First-principles data

Task: estimate the r2SCAN result for ScLuO3 (R32) (remark: doubtful).
Answer: reciprocal of the direction-averaged inverse hole effective mass 1.419 m₀

Q: What does PBE give for Li2SnMoO6 (R3, rhombohedral) (remark: doubtful)?
A: The reciprocal of the direction-averaged inverse hole effective mass is 6.031 m₀.

Q: What does vdW-DF-cx give for Ge2InTaO6 (P4/mmm, tetragonal) (remark: doubtful)?
A: The reciprocal of the direction-averaged inverse hole effective mass is 0.749 m₀.

Task: estimate the PBEsol result for CaAl2HfO6 (R32, rhombohedral).
Answer: reciprocal of the direction-averaged inverse hole effective mass 0.918 m₀

Task: estimate the r2SCAN result for aluminum nitride (-1.5% uniaxial strain along [11-20]).
Answer: reciprocal of the direction-averaged inverse hole effective mass 0.742 m₀

Q: What does r2SCAN give for MgCdSn2O6 (R3) (+1.5% uniaxial strain along [0001])?
A: The reciprocal of the direction-averaged inverse hole effective mass is 2.216 m₀, the strain energy is 1.222 meV/atom and the uniaxial normal stress (compression negative) is 2.461 GPa.

Task: estimate the PBEsol result for Sr2TiZrO6 (P4/mmm, tetragonal) (remark: doubtful).
Answer: reciprocal of the direction-averaged inverse hole effective mass 1.350 m₀

Task: estimate the PBE result for Na6Cl5I (Cmmm, orthorhombic) (+1.5% biaxial strain in the (001) plane, other dimensions held) (remark: doubtful).
Answer: reciprocal of the direction-averaged inverse hole effective mass 1.317 m₀

Q: What does LAK give for Mn3SSe2 (C2/m)?
A: The reciprocal of the direction-averaged inverse hole effective mass is 0.346 m₀ and the maximum local spin moment is 4.305 Bohr magnetons.

Task: estimate the PBEsol result for a sheet of PbBi2Te4.
Answer: reciprocal of the direction-averaged inverse hole effective mass 0.230 m₀ and mean 2D Young's modulus 69.73 N/m

Task: estimate the LDA result for W2Se3Te (P3m1, trigonal) (at 2 GPa).
Answer: reciprocal of the direction-averaged inverse hole effective mass 0.955 m₀

Task: estimate the r2SCAN result for Zn2SSe (P3m1, trigonal) (+0.8% biaxial strain in the (0001) plane).
Answer: reciprocal of the direction-averaged inverse hole effective mass 0.400 m₀, strain energy 1.159 meV/atom and average in-plane stress (σ_xx + σ_yy)/2 (tensile > 0) 1.169 GPa